compound, observed, functional, remark, result
AlGaN₂ (0001̄) contacted by ZrNi₂Ga, -, r2SCAN with HSE06 band edges, this method failed its lab check, n-type Schottky barrier 2.18 eV; p-type Schottky barrier 2.01 eV
Al₃Sc (111)/AlF₃ (112̄0) stack, -, r2SCAN+rVV10 with HSE06 band edges, -, n-type Schottky barrier 1.83 eV
ScAs on β-Ga2O3(100), -, r2SCAN with HSE06 band edges, this method failed its lab check, n-type Schottky barrier 0.17 eV; p-type Schottky barrier 4.02 eV
GaSb (110) contacted by Er₂Pt, -, r2SCAN with HSE06 band edges, this method failed its lab check; 4f levels left out, n-type Schottky barrier 0.13 eV; p-type Schottky barrier 0.41 eV
hexagonal WC (101̄0) on a cubic ScNiBi (100) substrate, -, r2SCAN+rVV10 with HSE06 band edges, this method failed a lab check: a barrier's change between two metals on one substrate, n-type Schottky barrier 0.38 eV; p-type Schottky barrier -0.17 eV
TiN (001)/tetragonal zirconia-type HfO₂ (001) stack, TiN on HfO2: Schottky barrier for electrons 2.6 eV (polycrystalline ALD film), r2SCAN+rVV10 with HSE06 band edges, -, n-type Schottky barrier 1.19 eV
InGaP₂ (110) contacted by PtGe₂, -, r2SCAN with HSE06 band edges, this method failed a lab check: a barrier's change between two contacts on one III–V crystal; this method failed a lab check: a barrier's change between two nitrides or other such compounds on Si or Ge, n-type Schottky barrier 1.18 eV; p-type Schottky barrier 0.55 eV
β-Ga₂O₃ (001) contacted by Ni₂Ga₃, -, r2SCAN with HSE06 band edges, this method failed its lab check, n-type Schottky barrier 0.75 eV; p-type Schottky barrier 3.44 eV
InAs (100) contacted by PdBi₂, -, r2SCAN with HSE06 band edges, this method failed its lab check, n-type Schottky barrier -0.38 eV; p-type Schottky barrier 0.63 eV
full-Heusler Co₂FeAl (100) on a tetragonal LaCuOS (001) substrate, -, r2SCAN+rVV10 with HSE06 band edges, this method failed a lab check: a barrier's change between two metals on one substrate, n-type Schottky barrier 1.61 eV; p-type Schottky barrier 1.24 eV
Sb(0001) on MgWO4(010) (wolframite structure), -, r2SCAN+rVV10 with HSE06 band edges, -, n-type Schottky barrier 1.29 eV
AlN (0001̄) contacted by RhAs, -, r2SCAN with HSE06 band edges, this method failed its lab check, n-type Schottky barrier 3.37 eV; p-type Schottky barrier 2.23 eV
"Si (110) contacted by TiSi, with interfacial P", -, r2SCAN with HSE06 band edges, this method failed its lab check, n-type Schottky barrier 0.38 eV; p-type Schottky barrier 0.74 eV
rock-salt NbN (100) on a cubic Si (100) substrate, -, r2SCAN+rVV10 with HSE06 band edges, this method failed a lab check: a barrier's change between two metals on one substrate, n-type Schottky barrier 1.03 eV; p-type Schottky barrier 0.09 eV
AlGaN₂ (0001) contacted by ZrRh₃, -, r2SCAN with HSE06 band edges, this method failed its lab check, n-type Schottky barrier 2.13 eV; p-type Schottky barrier 2.06 eV
4H-SiC (0001̄) contacted by InP₃, -, r2SCAN with HSE06 band edges, this method failed its lab check, n-type Schottky barrier 1.21 eV; p-type Schottky barrier 1.93 eV
BeTe (001) contacted by HfNi₂Si₂, -, r2SCAN with HSE06 band edges, this method failed its lab check, n-type Schottky barrier 2.28 eV; p-type Schottky barrier 0.12 eV
In₂AsP (001) contacted by Er₃Si₅, -, r2SCAN with HSE06 band edges, this method failed a lab check: a barrier's change between two contacts on one III–V crystal; this method failed a lab check: a barrier's change between two nitrides or other such compounds on Si or Ge; 4f levels left out, n-type Schottky barrier -0.15 eV; p-type Schottky barrier 0.90 eV
amorphous B0.6Ta0.4O1.9 on 4H-SiC, -, r2SCAN with hybrid band edges, a learned potential made the glass; this method failed a lab check: barrier for electrons, conduction band offset (B₀.₆Ta₀.₄O₁.₉ relative to 4H-SiC) 0.948 eV
"Si (111) contacted by La₅Si₃, with interfacial Se", -, r2SCAN with HSE06 band edges, this method failed its lab check, n-type Schottky barrier 0.39 eV; p-type Schottky barrier 0.73 eV
CdS (0001) contacted by Yb₃Si₅, -, r2SCAN with HSE06 band edges, this method failed a lab check: a barrier's change between two contacts on one III–V crystal; this method failed a lab check: a barrier's change between two nitrides or other such compounds on Si or Ge, n-type Schottky barrier -0.36 eV; p-type Schottky barrier 2.52 eV
hexagonal Zr₅Ge₃ (101̄0) on an orthorhombic Sb₂Se₃ (100) substrate, -, r2SCAN+rVV10 with HSE06 band edges, this method failed a lab check: a barrier's change between two metals on one substrate, n-type Schottky barrier 0.53 eV; p-type Schottky barrier 0.81 eV
Sc on Ge(110), -, r2SCAN with HSE06 band edges, -, n-type Schottky barrier 0.47 eV; p-type Schottky barrier 0.18 eV
SiGe (100) contacted by Be₅Au, -, r2SCAN with HSE06 band edges, this method failed its lab check, n-type Schottky barrier 0.76 eV; p-type Schottky barrier 0.28 eV